crystal	system	theory	remark	result
O-vacancy defect near the interface of an amorphous La2O3 film on amorphous HfO2	a-HfO2 side, 4.1 Å from interface 2, site with 3 Hf nearest neighbors	HISS	one site in one model; a nearby site is lower; a lower state of another sort isn't counted; a lower structure may be missing; the same calculation in HSE06 missed its lab check	effective Hubbard correlation energy U of the defect at charge +1 0.32 eV
the reaction CH3CHCH2N(CH3)CH3* → CH3CHCH2* + N(CH3)2* on Al/Cu-terminated θ-CuAl2(101)	-	r2SCAN+rVV10//rev-vdW-DF2	the same calculation in rev-vdW-DF2 missed its lab check	activation energy from the adsorbed reactant 1.07 eV
amorphous In-Zn oxide (In:Zn = 2:1)	In atom (bonded to 4 O; to 5 O without the defect; 2.24 Å from the defect) at an O vacancy (charge 0; the missing O was bonded to 3 In and 1 Zn; nearest metals In at 1.2 Å, In at 2.2 Å, In at 2.4 Å, Zn at 2.6 Å and In at 3.6 Å)	r²SCAN	such values missed their lab check, which had only other elements; a learned potential made the glass; it may ionize in a larger cell	¹¹⁵In quadrupole coupling C_Q (eQV_zz/h) -186 MHz; quadrupolar asymmetry parameter ηQ 0.40
a Ge vacancy near the interface of SiO2 on Ge(001)	2.0 Å into the Ge from interface 1, at a site bonded to 4 Ge	HSE06	one site in one model; a metastable level; not converged with the cell's size; this method missed its lab check	trap energy ET − EV for the 0/-1 transition, referenced to the Ge valence band 0.15 eV; (0/-1) charge transition level below the CBM of Ge 0.52 eV; 0/-1 trap level above the valence band edge of amorphous SiO2 3.53 eV; trap depth below the conduction band of amorphous SiO2, 0/-1 transition 3.94 eV; trap energy ET − EV for the -1/-2 transition, referenced to the Ge valence band 0.10 eV; (-1/-2) charge transition level below the CBM of Ge 0.57 eV